First-principles data

HSE06 + SOC run on K2LiBO3 (space group C2), n-type carriers finished: Seebeck coefficient (1e+18 cm⁻³ doping, 300 K) = -413 uV/K, Seebeck coefficient (1e+19 cm⁻³ doping, 300 K) = -221 uV/K, Seebeck coefficient (1e+20 cm⁻³ doping, 300 K) = -73 uV/K
HSE06 + SOC run on Zn3TeSe2 (space group Cc), electrons finished: Seebeck coefficient (1e+18 cm⁻³ doping, 600 K) = -325 uV/K, Seebeck coefficient (1e+19 cm⁻³ doping, 600 K) = -146 uV/K, Seebeck coefficient (1e+20 cm⁻³ doping, 600 K) = -44 uV/K
r²SCAN run on Y2ScInS6 (space group R3) (remark: without LO-TO splitting) finished: highest-frequency Γ mode without LO–TO splitting = 332 cm⁻¹
r²SCAN run on delafossite AgRhO2 (space group R-3m), at 300 K finished: lattice thermal conductivity κL in the a direction = 72 W/m-K, lattice thermal conductivity along the b axis = 72 W/m-K, lattice thermal conductivity along the c axis = 39 W/m-K
r²SCAN run on Cd2P3I (space group C2/c) finished: electronic part of the relative permittivity (εel) = 9.21, ionic permittivity = 7.41, optical index n = 3.03, birefringence magnitude = 0.015, electronic zero-frequency reflectivity R(0) = 0.254, optical polarizability = 25.4 Å³ per formula unit
r²SCAN run on YbGa2 (space group P63/mmc) finished: average on-site IFC (Yb) = 95 N/m, average on-site IFC (Ga) = 97 N/m
r²SCAN + SOC run on Sr2ZnS3 (space group Pnma), n-type carriers finished: Seebeck coefficient (1e+18 cm⁻³ doping, 300 K) = -413 uV/K, Seebeck coefficient (1e+19 cm⁻³ doping, 300 K) = -222 uV/K, Seebeck coefficient (1e+20 cm⁻³ doping, 300 K) = -76 uV/K
r²SCAN run on Ga8SbAs7 (space group F-43m) finished: Ga root mean square displacement (1D RMSD) at 0 K = 0.043 Å, Sb root mean square displacement (1D RMSD) at 0 K = 0.037 Å, As root mean square displacement (1D RMSD) at 0 K = 0.040 Å
r²SCAN run on GeO2 (space group C2) finished: maximum thickness-shear electromechanical coupling coefficient k² = 4.0 %, maximum e31,f of a clamped film = 0.26 C m⁻², maximum energy harvesting figure of merit = 1.4 GPa
r²SCAN run on MgHfN2 (space group Pnma), at 300 K finished: median vg of heat-carrying phonons along the κ_max direction = 2.9 km/s, median phonon scattering time for heat-carrying modes in the direction of best heat conduction = 36 ps
HSE06 + SOC run on antiperovskite Ba3SnO (space group Pm-3m), holes finished: Seebeck coefficient (1e+18 cm⁻³ doping, 900 K) = 30 uV/K, Seebeck coefficient (1e+19 cm⁻³ doping, 900 K) = 44 uV/K, Seebeck coefficient (1e+20 cm⁻³ doping, 900 K) = 107 uV/K, Seebeck coefficient (1e+21 cm⁻³ doping, 900 K) = 82 uV/K
HSE06 + SOC run on BiInSe2 (space group C2/m), hole carriers finished: peak thermoelectric power factor per relaxation time at 300 K = 2.1 ×10¹⁰ W/(m K² s), peak thermoelectric power factor per relaxation time at 600 K = 6.0 ×10¹⁰ W/(m K² s), peak thermoelectric power factor per relaxation time at 900 K = 9.0 ×10¹⁰ W/(m K² s)
r²SCAN + SOC run on AgInSeS (space group Cc), n-type carriers (remark: The undoped crystal's own electrons and holes change the coefficient by 10 μV/K or more up to 10¹⁸ per cm³ at 900 K, and the second set's often at heavier doping and lower temperature too. Those values hang on the gap, and on giving electrons and holes the same relaxation time. r2SCAN usually makes a gap too narrow. HSE06 gives these bands a gap of 1.22 eV) finished: peak thermoelectric power factor per relaxation time at 300 K = 1.2 ×10¹⁰ W/(m K² s), peak thermoelectric power factor per relaxation time at 600 K = 3.4 ×10¹⁰ W/(m K² s), peak thermoelectric power factor per relaxation time at 900 K = 6.3 ×10¹⁰ W/(m K² s)
r²SCAN run on BiZrO4 (space group P-1), at 300 K finished: cubic-to-harmonic force ratio in percent at classical thermal displacements = 14, four-phonon share of heat-carrying phonon scattering in per cent = 8, percentage contribution of tunneling to thermal conductivity = 23
r²SCAN run on YF3 (space group P-3c1) finished: dω_max/dP = 5.0 cm-1/GPa, mode Grüneisen parameter γ of the highest optical phonon = 1.41, lowest Grüneisen parameter among modes from 50 cm-1 upward = -2.9, bulk modulus B = 137 GPa
r²SCAN+U run on BaFe(SO4)2 (space group P-1) finished: average on-site IFC (Ba) = 80 N/m, average on-site IFC (Fe) = 158 N/m, average on-site IFC (S) = 1236 N/m, average on-site IFC (O) = 359 N/m